{"formula": "clean NiAl(110) surface", "case": "reaction Hf(MeCp)2Me(OMe) → Hf(MeCp)2(OMe)* + Me* (Hf(MeCp)2Me(OMe) = methoxo(methyl)bis(methylcyclopentadienyl)hafnium), slab cell with a surface area of 0.92 nm²", "xc": "rev-vdW-DF2//r2SCAN+rVV10", "remark": "not checked against measurements", "reaction energy (from the separated reactants to the adsorbed products, with the surface annealed) [eV]": -0.73}
{"formula": "O-precovered W(110) (θ = 0.5 ML, threefold hollows, 2×1 structure)", "case": "reaction MoCl5 → MoCl4* + Cl* at a full inhibitor layer of aniline (bound by aniline → C6H6N* + ½ H2; 3.5 per nm²), less one molecule per cell,, lateral cell area 1.70 nm², under 10 Pa of gas", "xc": "transition-state theory on rev-vdW-DF2//r2SCAN+rVV10", "remark": "not checked against measurements; an unconfirmed saddle; its electronic state is in doubt; with estimated vibrations", "log10 of the rate constant of the reaction from the adsorbed state in s⁻¹ (400 °C)": 9.9}
{"formula": "O-precovered Mo(110) (θ = 0.5 ML, threefold hollows, 2×1 structure)", "case": "full inhibitor layer of aniline (bound by aniline → C6H6N* + ½ H2), grafting density 3.9 molecules/nm², 1.82 nm² simulation cell", "xc": "r2SCAN+rVV10", "diameter of the widest opening once the most weakly held molecule is removed [Å]": 2.1, "fraction of the surface covered by the molecules' van der Waals spheres": 0.95, "diameter of the widest opening [Å]": 1.2, "mean height of the molecules' top atoms above the surface [Å]": 5.0}
{"formula": "bare Ta(110)", "case": "reaction Ru(EtCp)2 → Ru(EtCp)* + EtCp* (Ru(EtCp)2 = bis(ethylcyclopentadienyl)ruthenium), 1.23 nm² cell", "xc": "optB88-vdW//r2SCAN+rVV10", "remark": "r2SCAN+rVV10 missed its lab check on barriers; a higher saddle may lie on the way", "transition-state energy (relative to the separated reactants) [eV]": -3.20}
{"formula": "bare Si(100) in the p(2×2) buckled-dimer reconstruction relative to OH-terminated amorphous HfO2 (6.7 groups/nm²)", "case": "initial uptake of B2H6 with no inhibitor, precursor supplied at 10 Pa", "xc": "transition-state theory on HSE06-D3(BJ)//r2SCAN+rVV10 (no better than guessing on published processes)", "remark": "r2SCAN+rVV10 missed its lab check on sticking probabilities; first steps on ideal surfaces, not a film's selectivity; one patch of a glass that a learned potential made; the limits are for a further step that takes 1 s or no time; this approach missed its lab check on selectivity; uptake on HfO2 may be too low; uptake on bare Si may be too low", "lower limit of log10 of the uptake rate on bare Si over that on HfO2 (400 °C)": 3.8, "lower limit of log10 of the uptake rate on bare Si over that on HfO2 (500 °C)": 1.8, "lower limit of log10 of the uptake rate on bare Si over that on HfO2 (600 °C)": 0.3, "upper limit of log10 of the uptake rate on bare Si over that on HfO2 (400 °C)": 5.2, "upper limit of log10 of the uptake rate on bare Si over that on HfO2 (500 °C)": 4.7, "upper limit of log10 of the uptake rate on bare Si over that on HfO2 (600 °C)": 4.2}
{"formula": "Si0.5Ge0.5(100), with OH on each dimer's Si and H on its Ge, on alternate sides of the row", "case": "full inhibitor layer of butanethiol (bound by BuSH → C4H9S* + H*, opening a bond of the surface), 1.22 nm² cell, 1.6 molecules per nm²", "xc": "r2SCAN+rVV10", "remark": "one more molecule would fit; this layer may not form", "highest occupied level of the slab (relative to vacuum) [eV]": -4.44, "lowest unoccupied level of the slab (relative to vacuum) [eV]": -2.86}
{"formula": "amorphous MoO3 with 4.1 OH per nm² (a model of molybdenum's native oxide), carrying the product of O-H* + MoCl5 → O-MoCl4* + HCl (with that O pulled off the surface)", "case": "reaction MoOCl4* + H2 → MoHCl4(OH)*, slab cell with a surface area of 1.46 nm²", "xc": "optB88-vdW//r2SCAN+rVV10", "remark": "not checked against measurements; one patch of a glass that a learned potential made; the precursor's own reaction is doubtful", "reaction energy (from the separated reactants to the adsorbed products) [eV]": 0.97}
{"formula": "amorphous TiO2 with 4.1 OH per nm², carrying the product of O-H* + Ru(cymene)(chd) → O-Ru(cymene)(chd·H)*", "case": "reaction Ru(cymene)(chd·H)* + H2 → Ru(chd·H)(H2)* + cymene (with the co-reactant's H-H bond parted), 1.46 nm² cell, gas at 10 Pa", "xc": "transition-state theory on optB88-vdW//r2SCAN+rVV10", "remark": "not checked against measurements; a lower path may exist; an approximate top, which may be no true saddle; one patch of a glass that a learned potential made; with estimated vibrations", "log10 of the rate constant of the reaction from the adsorbed state in s⁻¹ (250 °C)": -4.0}
{"formula": "clean TiN(100) surface", "case": "reaction Ru(acac)2(CO)2 → C12H13O6Ru* + H* (by C-H scission, with the H going to the surface's N; Ru(acac)2(CO)2 = bis(acetylacetonato)dicarbonylruthenium) at a full inhibitor layer of aniline (bound by aniline → C6H6N* + ½ H2; 4.5 per nm²), lateral cell area 1.78 nm², under 10 Pa of gas", "xc": "transition-state theory on r2SCAN+rVV10", "remark": "not checked against measurements; from a constrained structure, not a true saddle; with estimated vibrations", "Arrhenius activation energy of the reaction from the adsorbed state (250 °C) [eV]": 3.95, "log10 of the prefactor of the reaction from the adsorbed state in s⁻¹ (250 °C)": 9.7, "log10 of the rate constant of the reaction from the adsorbed state in s⁻¹ (250 °C)": -28.4, "log10 of the reaction probability per collision (250 °C)": -42.1}
{"formula": "amorphous HfO2 with 6.7 OH/nm²", "case": "inhibitor layer of (dimethylamino)dimethyl(3,3,3-trifluoropropyl)silane (bound by SiMe2(C2H4CF3)(NMe2) + H* → SiC5H10F3* + C2H7N), slab cell with a surface area of 1.19 nm²", "xc": "HSE06-D3(BJ)//r2SCAN+rVV10", "remark": "r2SCAN+rVV10 missed its lab check on layers' densities and losses; one patch of a glass that a learned potential made", "reaction energy per added molecule (from 0 to 0.8 per nm²) [eV]": -1.40}
{"formula": "bare Cu(111) slab", "case": "reaction Hf(MeCp)2Me2 → Hf(MeCp)2Me* + Me* (Hf(MeCp)2Me2 = dimethylbis(methylcyclopentadienyl)hafnium) at a full inhibitor layer of butanethiol (bound by BuSH → C4H9S* + ½ H2; 6.1 per nm²), slab cell with a surface area of 1.48 nm²", "xc": "r2SCAN+rVV10", "remark": "not checked against measurements; a product has no bond to the surface, and might desorb; a surface atom is drawn up, over an unknown barrier", "reaction energy (from the separated reactants to the adsorbed products) [eV]": 2.23}
{"formula": "amorphous Ta2O5 surface with 4.7 OH per nm², after dissociative adsorption Mo(cht)(CO)3 → Mo(cht)(CO)2* + CO", "case": "reaction Mo(cht)(CO)2* + H2 → Mo(cht)(CO)2(H2) (which leaves the surface), lateral cell area 1.27 nm², under 10 Pa of gas", "xc": "transition-state theory on optB88-vdW//r2SCAN+rVV10", "remark": "not checked against measurements; one patch of a glass that a learned potential made; the slab has a lower form", "log10 of the net rate per site in s⁻¹, ignoring competing reactions (150 °C)": -9.8, "log10 of the net rate per site in s⁻¹, ignoring competing reactions (250 °C)": -6.1, "log10 of the net rate per site in s⁻¹, ignoring competing reactions (350 °C)": -3.6, "log10 of the net rate per site in s⁻¹, ignoring competing reactions (450 °C)": -2.0}
{"formula": "amorphous SiO2 with 4.1 F per nm²", "case": "reaction Mo(PhEt)2 → Mo(PhEt)* + PhEt (Mo(PhEt)2 = bis(ethylbenzene)molybdenum), 1.45 nm² cell", "xc": "r2SCAN+rVV10", "remark": "not checked against measurements; a structure isn't fully relaxed; one patch of a glass that a learned potential made; the slab has a lower form", "reaction energy (from the separated reactants to the separated products) [eV]": 3.04, "reaction energy (from the separated reactants to the separated products, with the surface annealed) [eV]": 2.50}
{"formula": "amorphous InGaZnO4 with 6.9 OH/nm²", "case": "reaction MoOCl4 → MoOCl3* + Cl*, slab cell with a surface area of 1.16 nm²", "xc": "r2SCAN+rVV10", "remark": "one patch of a glass that a learned potential made; other bonds change too; the slab has a lower form", "length of the new Mo-O bond in the product [Å]": 1.71, "length of the new Cl-Ga bond in the product [Å]": 2.71}
{"formula": "amorphous Al2O3 with 7.2 OH/nm²", "case": "reaction [C6H5N]H* + InCp → [C6H5N]In* + CpH (InCp = (cyclopentadienyl)indium) at a full inhibitor layer of aniline (bound by aniline + OH* → C6H6N* + H2O; 4.5 per nm²), less one molecule per cell,, lateral cell area 1.11 nm², under 10 Pa of gas", "xc": "transition-state theory on rev-vdW-DF2//r2SCAN+rVV10", "remark": "not checked against measurements; one patch of a glass that a learned potential made; the slab has a lower form; with estimated vibrations", "log10 of the net rate per site in s⁻¹, ignoring competing reactions (150 °C)": -11.5, "log10 of the net rate per site in s⁻¹, ignoring competing reactions (250 °C)": -9.2, "log10 of the net rate per site in s⁻¹, ignoring competing reactions (350 °C)": -7.7}
{"formula": "distorted cubic TaN(100), bare", "case": "reaction Ta(NMe2)5 → Ta(NMe2)4* + NMe2* (Ta(NMe2)5 = pentakis(dimethylamido)tantalum) at a full inhibitor layer of acetic acid (bound by AcOH → C2H3O2* + ½ H2; 5.2 per nm²), less one molecule per cell,, slab cell with a surface area of 1.54 nm²", "xc": "r2SCAN+rVV10", "remark": "not checked against measurements; a product has no bond to the surface, and might desorb; its electronic state is in doubt; the ideal slab's distortion is peculiar to this cell", "reaction energy (from the separated reactants to the adsorbed products) [eV]": -0.88}
{"formula": "bare NiAl(110) surface versus an amorphous SiO2 surface with 4.1 OH per nm²", "case": "initial uptake of tetrakis(ethylmethylamido)hafnium with no inhibitor, precursor supplied at 10 Pa", "xc": "transition-state theory on r2SCAN+rVV10 (no better than guessing on published processes)", "remark": "this method missed its lab check on sticking probabilities; first steps on ideal surfaces, not a film's selectivity; one patch of a glass that a learned potential made; the slab has a lower form; this approach missed its lab check on selectivity; uptake on NiAl(110) may be too high; uptake on SiO2 may be too high", "log10 of the uptake rate on NiAl(110) over that on SiO2 (150 °C)": 0.0, "log10 of the uptake rate on NiAl(110) over that on SiO2 (250 °C)": 0.0, "log10 of the uptake rate on NiAl(110) over that on SiO2 (350 °C)": 0.0}
{"formula": "bare Ru(0001)", "case": "reaction [C6H5O]* + Ru(tmm)(CO)3 → [C6H5O]Ru(tmm)(CO)2* + CO (Ru(tmm)(CO)3 = tricarbonyl(trimethylenemethane)ruthenium) at a full inhibitor layer of phenol (bound by phenol → C6H5O* + ½ H2; 2.5 per nm²), 1.57 nm² cell", "xc": "rev-vdW-DF2//r2SCAN+rVV10", "remark": "not checked against measurements", "transition-state energy (relative to the separated reactants) [eV]": 1.31, "activation barrier (from the adsorbed state) [eV]": 1.82, "reaction energy (from the separated reactants to the adsorbed products) [eV]": 0.87, "reaction energy (from the separated reactants to the separated products) [eV]": 1.05}
{"formula": "Cu2O(100) with 5.6 bridging OH per nm² (a model of copper's native oxide), carrying the product of O-H* + CoCp2 → O-Co(C5H5)* + CpH", "case": "reaction Co(C5H5)* + H2 → CoH* + CpH, lateral cell area 1.43 nm², under 10 Pa of gas", "xc": "transition-state theory on HSE06-D3(BJ)//r2SCAN+rVV10", "remark": "not checked against measurements; a bond of the adsorbed molecule is much longer than in the gas; a spin crossing wasn't calculated; the precursor's own reaction is doubtful", "Arrhenius activation energy of the reaction from the adsorbed state (250 °C) [eV]": 0.79, "log10 of the rate constant of the reaction from the adsorbed state in s⁻¹ (250 °C)": 5.1}
{"formula": "hydroxylated monoclinic ZrO2(-111), with 4.5 bridging OH per nm², carrying the product of O-H* + MoOCl4 → O-MoOCl3* + HCl", "case": "H2 adsorbed, 1.33 nm² cell", "xc": "rev-vdW-DF2//r2SCAN+rVV10", "remark": "not checked against measurements", "molecular adsorption energy (negative if bound) [eV]": -0.15}
{"formula": "bare C54-TiSi2(001)", "case": "reaction Hf(NMe2)4 → C8H23HfN4* + H* (by C-H scission; Hf(NMe2)4 = tetrakis(dimethylamido)hafnium), 1.57 nm² cell, gas at 10 Pa", "xc": "transition-state theory on rev-vdW-DF2//r2SCAN+rVV10", "remark": "this method missed its lab check on sticking probabilities; the slab has a lower form", "Arrhenius activation energy of the reaction from the adsorbed state (250 °C) [eV]": 0.78, "log10 of the rate constant of the reaction from the adsorbed state in s⁻¹ (250 °C)": 5.1, "log10 of the reverse rate constant in s⁻¹ (250 °C)": 12.1}
{"formula": "Ru(0001) surface covered by disordered RuO2 with 3.8 OH/nm² (Ru native-oxide model)", "case": "reaction RuCpEt(CO)2 → RuC7H5O2* + C2H5* (RuCpEt(CO)2 = dicarbonyl(cyclopentadienyl)(ethyl)ruthenium), slab cell with a surface area of 1.57 nm²", "xc": "RPBE//r2SCAN+rVV10", "remark": "not checked against measurements; its electronic state is in doubt; one patch of a glass that a learned potential made", "reaction energy (from the separated reactants to the adsorbed products, with the surface annealed) [eV]": 0.40}
{"formula": "4H-SiC(0001) surface with each outermost Si atom capped by a single H", "case": "reaction Si-H* + Ru(PhEt)(Et-chd) → Si-Ru(Et-chd)(PhEt·H)* (Ru(PhEt)(Et-chd) = (1-ethyl-1,4-cyclohexadiene)(ethylbenzene)ruthenium), slab cell with a surface area of 0.98 nm²", "xc": "optB88-vdW//r2SCAN+rVV10", "remark": "r2SCAN+rVV10 missed its lab check on barriers; a higher saddle may lie on the way; a lower path may exist; on the hexagonally stacked one of this polytype's two terraces", "transition-state energy (relative to the separated reactants) [eV]": 1.50}
{"formula": "amorphous WO3 with 4.1 OH per nm² (a model of tungsten's native oxide), carrying the product of O-H* + Ru(dmpd)2 → O-Ru(dmpd)* + Hdmpd", "case": "reaction Ru(dmpd)* + H2 → RuH(dmpd)* + H* (with that H on an atom that held the fragment), slab cell with a surface area of 1.46 nm²", "xc": "r2SCAN+rVV10", "remark": "not checked against measurements; an unconfirmed saddle; one patch of a glass that a learned potential made; the path was followed in a higher electronic state; the precursor's own reaction is doubtful", "activation barrier (from the adsorbed state) [eV]": 1.56, "transition-state energy (relative to the separated reactants) [eV]": 1.01}
{"formula": "clean Ru(0001) vs. amorphous SiO2 with 4.1 OH/nm²", "case": "initial uptake of bis(N,N'-diisopropylacetamidinato)cobalt with no inhibitor, precursor supplied at 10 Pa", "xc": "transition-state theory on rev-vdW-DF2//r2SCAN+rVV10 (no better than guessing on published processes)", "remark": "this method missed its lab check on sticking probabilities; first steps on ideal surfaces, not a film's selectivity; one patch of a glass that a learned potential made; the slab has a lower form; this approach missed its lab check on selectivity; uptake on Ru(0001) may be too high; uptake on SiO2 is rough", "log10 of the uptake rate on Ru(0001) over that on SiO2 (150 °C)": 3.9, "log10 of the uptake rate on Ru(0001) over that on SiO2 (250 °C)": 5.4, "log10 of the uptake rate on Ru(0001) over that on SiO2 (350 °C)": 6.4}
{"formula": "native oxide of Co metal (wurtzite CoO(0001) model, 5.7 bridging OH groups per nm²)", "case": "reaction MoO2Cl2 → MoO2Cl* + Cl* at a full inhibitor layer of 3-hexyne (bound by hexyne + H* → C6H11*; 2.8 per nm²), lateral cell area 1.40 nm², under 10 Pa of gas", "xc": "transition-state theory on rev-vdW-DF2//r2SCAN+rVV10", "remark": "not checked against measurements; from a constrained structure, not a true saddle; the top may be a constrained point on the way into the layer; this method nearly closes the oxide's gap; with estimated vibrations", "log10 of the rate constant of the reaction from the adsorbed state in s⁻¹ (400 °C)": 1.3}
{"formula": "hydroxylated w-ZnO(0001) with 5.6 bridging OH nm⁻²", "case": "reaction HfCp(NMe2)3 → Hf(C5H5)(NMe2)2* + NMe2* (HfCp(NMe2)3 = (cyclopentadienyl)tris(dimethylamido)hafnium), slab cell with a surface area of 1.08 nm²", "xc": "rev-vdW-DF2//r2SCAN+rVV10", "remark": "r2SCAN+rVV10 missed its lab check on barriers; a lower, reacted state exists; includes a rearrangement of the surface; the adsorbed molecule has a nearly broken bond; the polar slab has an unscreened field; the saddle may be that of another motion", "activation barrier (from the adsorbed state) [eV]": 0.71}
{"formula": "Cl-passivated Si(100)-2×1 with each dimer atom bonded to one Cl", "case": "reaction MoCl5 → MoCl4* + Cl* (opening one of the surface's Si-Si bonds), lateral cell area 1.18 nm², under 10 Pa of gas", "xc": "transition-state theory on HSE06-D3(BJ)//r2SCAN+rVV10", "remark": "r2SCAN+rVV10 missed its lab check on sticking probabilities; a spin crossing wasn't calculated; an upper limit; the path runs on past a lower product; the product can fall back, so it assumes a further step that takes 1 s; with estimated vibrations", "log10 of the net rate per site in s⁻¹, ignoring competing reactions (150 °C)": -19.3, "log10 of the net rate per site in s⁻¹, ignoring competing reactions (250 °C)": -18.0, "log10 of the net rate per site in s⁻¹, ignoring competing reactions (350 °C)": -17.2, "log10 of the net rate per site in s⁻¹, ignoring competing reactions (450 °C)": -16.5}
{"formula": "bare Co(0001) slab", "case": "reaction CoCp2 → C10H9Co* + H* (by C-H scission; CoCp2 = bis(cyclopentadienyl)cobalt) at a full inhibitor layer of butanethiol (bound by BuSH → C4H9S* + ½ H2; 6.1 per nm²), less one molecule per cell,, slab cell with a surface area of 1.47 nm²", "xc": "optB88-vdW//r2SCAN+rVV10", "remark": "not checked against measurements; a higher saddle may lie on the way; an unconfirmed saddle", "transition-state energy (relative to the separated reactants) [eV]": 0.82, "shift of the transition-state energy by the inhibitor (inhibited less uninhibited surface, each at its best site) [eV]": 1.84}